Computed values

## orthorhombic C8H5KO4 [Pca2_1, No. 29]
r2SCAN+rVV10 results
E_exf: 15.0 meV/Å²
layer exfoliation energy (ΔE_exf): 13 meV atom⁻¹
ionization potential of the 2D sheet: 5.65 eV
monolayer electron affinity: 1.81 eV

## monoclinic diindium tritelluride [C2/m, No. 12]
r2SCAN+rVV10 results
E_exf: 14.4 meV/Å²
layer exfoliation energy (ΔE_exf): 69 meV atom⁻¹
ionization potential of the 2D sheet: 5.06 eV

## trigonal magnesium dibromide [P-3m1, No. 164]
r2SCAN+rVV10 results
E_exf: 11.6 meV/Å²
layer exfoliation energy (ΔE_exf): 49 meV atom⁻¹
ionization potential of the 2D sheet: 7.75 eV
monolayer electron affinity: 1.99 eV
monolayer thickness t (top to bottom atomic plane): 3.00 Å

## tetragonal zinc dichloride [P4_2/nmc, No. 137]
r2SCAN+rVV10 results
E_exf: 12.8 meV/Å²
layer exfoliation energy (ΔE_exf): 57 meV atom⁻¹
ionization potential of the 2D sheet: 8.10 eV
monolayer electron affinity: 3.06 eV
monolayer thickness t (top to bottom atomic plane): 2.73 Å

## orthorhombic Ba3AgIn [Cmcm, No. 63]
r2SCAN+rVV10 results
E_exf: 39.3 meV/Å²
layer exfoliation energy (ΔE_exf): 139 meV atom⁻¹
single-layer electronic density of states at the Fermi energy: 0.73 per eV per atom
work function W of the 2D sheet: 2.59 eV
monolayer thickness t (top to bottom atomic plane): 7.96 Å

## triclinic Sc2Se5O13 [P-1, No. 2]
r2SCAN+rVV10 results
E_exf: 32.5 meV/Å²
layer exfoliation energy (ΔE_exf): 42 meV atom⁻¹
ionization potential of the 2D sheet: 6.61 eV
monolayer electron affinity: 2.94 eV

## rhombohedral Bi2SnSe4 [R-3m, No. 166]
r2SCAN+rVV10 results
E_exf: 18.8 meV/Å²
layer exfoliation energy (ΔE_exf): 40 meV atom⁻¹
ionization potential of the 2D sheet: 5.76 eV

## TiSbS4 [C2/m]
r2SCAN+rVV10 results
E_exf: 17.7 meV/Å²
layer exfoliation energy (ΔE_exf): 66 meV atom⁻¹
single-layer electronic density of states at the Fermi energy: 0.40 per eV per atom
work function W of the 2D sheet: 5.93 eV
monolayer thickness t (top to bottom atomic plane): 2.90 Å

## monoclinic NiTeSe2 [P2_1, No. 4]
r2SCAN+rVV10 results
E_exf: 25.5 meV/Å²
layer exfoliation energy (ΔE_exf): 140 meV atom⁻¹
ionization potential of the 2D sheet: 5.09 eV

## AsTeCl [P3m1]
r2SCAN+rVV10 results
E_exf: 24.4 meV/Å²
layer exfoliation energy (ΔE_exf): 107 meV atom⁻¹
electrostatic potential step across the monolayer: 1.72 eV
monolayer thickness t (top to bottom atomic plane): 3.15 Å

## trigonal LaGeI [P-3m1, No. 164]
r2SCAN+rVV10 results
E_exf: 13.8 meV/Å²
layer exfoliation energy (ΔE_exf): 38 meV atom⁻¹
single-layer electronic density of states at the Fermi energy: 0.38 per eV per atom
work function W of the 2D sheet: 4.18 eV
monolayer thickness t (top to bottom atomic plane): 8.30 Å

## tetragonal AuInSe2 [P-42_1m, No. 113]
r2SCAN+rVV10 results
E_exf: 22.4 meV/Å²
layer exfoliation energy (ΔE_exf): 95 meV atom⁻¹
ionization potential of the 2D sheet: 6.39 eV

## tetragonal BaIrGa [P4/nmm, No. 129]
r2SCAN+rVV10 results
E_exf: 31.5 meV/Å²
layer exfoliation energy (ΔE_exf): 103 meV atom⁻¹
ionization potential of the 2D sheet: 2.21 eV

## monoclinic Ba4IrPd [C2/c, No. 15]
r2SCAN+rVV10 results
E_exf: 33.5 meV/Å²
layer exfoliation energy (ΔE_exf): 159 meV atom⁻¹
single-layer electronic density of states at the Fermi energy: 0.74 per eV per atom
work function W of the 2D sheet: 2.44 eV
monolayer thickness t (top to bottom atomic plane): 6.73 Å

## Ti3SeBr7 [P3]
r2SCAN+U+rVV10 results
E_exf: 13.9 meV/Å²
layer exfoliation energy (ΔE_exf): 61 meV atom⁻¹
electrostatic potential step across the monolayer: 0.30 eV
single-layer total magnetization: 3 μB per formula unit
monolayer thickness t (top to bottom atomic plane): 3.08 Å

## CoSe [P-3m1]
r2SCAN+rVV10 results
E_exf: 18.4 meV/Å²
layer exfoliation energy (ΔE_exf): 59 meV atom⁻¹
exfoliation energy relative to a lower-energy bulk stacking: 20.3 meV/Å²
ionization potential of the 2D sheet: 5.21 eV
monolayer electron affinity: 4.67 eV

## rhombohedral LuHCl [R-3m, No. 166]
r2SCAN+rVV10 results
E_exf: 15.2 meV/Å²
layer exfoliation energy (ΔE_exf): 29 meV atom⁻¹
single-layer electronic density of states at the Fermi energy: 0.15 per eV per atom
valence–conduction band overlap in the monolayer: 0.57 eV
work function W of the 2D sheet: 3.08 eV

## monoclinic ScVTe2O8 [P2_1/c, No. 14]
r2SCAN+rVV10 results
E_exf: 35.1 meV/Å²
layer exfoliation energy (ΔE_exf): 66 meV atom⁻¹
ionization potential of the 2D sheet: 7.60 eV

## triclinic TlMnBr4 [P-1, No. 2]
r2SCAN+U+rVV10 results
E_exf: 14.3 meV/Å²
layer exfoliation energy (ΔE_exf): 77 meV atom⁻¹
ionization potential of the 2D sheet: 6.57 eV
monolayer electron affinity: 6.20 eV

## monoclinic Nb5S8 [C2/m, No. 12]
r2SCAN+rVV10 results
E_exf: 28.3 meV/Å²
layer exfoliation energy (ΔE_exf): 42 meV atom⁻¹
single-layer electronic density of states at the Fermi energy: 0.34 per eV per atom
work function W of the 2D sheet: 6.18 eV
monolayer thickness t (top to bottom atomic plane): 9.54 Å

## C6H6IKO4S [P21/c]
r2SCAN+rVV10 results
E_exf: 14.7 meV/Å²
layer exfoliation energy (ΔE_exf): 14 meV atom⁻¹
ionization potential of the 2D sheet: 5.42 eV

## rhombohedral BaSrNiGa [R3m, No. 160]
r2SCAN+rVV10 results
E_exf: 37.4 meV/Å²
layer exfoliation energy (ΔE_exf): 148 meV atom⁻¹
exfoliation energy relative to a lower-energy bulk stacking: 37.7 meV/Å²
single-layer electronic density of states at the Fermi energy: 1.01 per eV per atom
electrostatic potential step across the monolayer: 0.05 eV

## monoclinic Sb2OTe2 [C2/m, No. 12]
r2SCAN+rVV10 results
E_exf: 25.9 meV/Å²
layer exfoliation energy (ΔE_exf): 123 meV atom⁻¹
ionization potential of the 2D sheet: 4.73 eV

## triclinic KAg2IrBr8 [P-1, No. 2]
r2SCAN+rVV10 results
E_exf: 16.2 meV/Å²
layer exfoliation energy (ΔE_exf): 78 meV atom⁻¹
work function W of the 2D sheet: 6.55 eV
monolayer thickness t (top to bottom atomic plane): 3.42 Å
stacking period per layer in the parent crystal: 5.78 Å

## monoclinic Nb2PtSe2S4 [C2/m, No. 12]
r2SCAN+rVV10 results
E_exf: 23.1 meV/Å²
layer exfoliation energy (ΔE_exf): 78 meV atom⁻¹
single-layer electronic density of states at the Fermi energy: 0.14 per eV per atom
work function W of the 2D sheet: 5.42 eV
monolayer thickness t (top to bottom atomic plane): 3.54 Å

## hexagonal zirconium(IV) selenide [P-6m2, No. 187], layer: kind 3 of 3
r2SCAN+rVV10 results
E_exf: 16.7 meV/Å²
layer exfoliation energy (ΔE_exf): 67 meV atom⁻¹
exfoliation energy relative to a lower-energy bulk stacking: 17.8 meV/Å²
ionization potential of the 2D sheet: 5.98 eV

## orthorhombic tantalum(IV) sulfide [Fmm2, No. 42]
r2SCAN+rVV10 results
E_exf: 20.7 meV/Å²
layer exfoliation energy (ΔE_exf): 66 meV atom⁻¹
exfoliation energy relative to a lower-energy bulk stacking: 22.1 meV/Å²
single-layer electronic density of states at the Fermi energy: 0.57 per eV per atom
work function W of the 2D sheet: 5.93 eV

## Y2NBr3 [C2/m]
r2SCAN+rVV10 results
E_exf: 14.5 meV/Å²
layer exfoliation energy (ΔE_exf): 46 meV atom⁻¹
ionization potential of the 2D sheet: 6.25 eV
monolayer electron affinity: 3.98 eV

## monoclinic NaMnCl4 [C2/c, No. 15]
r2SCAN+U+rVV10 results
E_exf: 11.3 meV/Å²
layer exfoliation energy (ΔE_exf): 47 meV atom⁻¹
ionization potential of the 2D sheet: 8.16 eV
monolayer electron affinity: 6.50 eV
monolayer thickness t (top to bottom atomic plane): 2.79 Å

## monoclinic PdAsSe4 [P2/m, No. 10]
r2SCAN+rVV10 results
E_exf: 24.1 meV/Å²
layer exfoliation energy (ΔE_exf): 91 meV atom⁻¹
exfoliation energy relative to a lower-energy bulk stacking: 24.7 meV/Å²
single-layer electronic density of states at the Fermi energy: 0.43 per eV per atom
work function W of the 2D sheet: 5.28 eV

## trigonal tellurium disulfide [P-3m1, No. 164]
r2SCAN+rVV10 results
E_exf: 18.2 meV/Å²
layer exfoliation energy (ΔE_exf): 76 meV atom⁻¹
ionization potential of the 2D sheet: 6.21 eV

## PaSiBr [R-3m]
r2SCAN+rVV10 results
E_exf: 15.5 meV/Å²
layer exfoliation energy (ΔE_exf): 36 meV atom⁻¹
single-layer electronic density of states at the Fermi energy: 0.49 per eV per atom
work function W of the 2D sheet: 4.05 eV
single-layer total magnetization: 1.07 μB per formula unit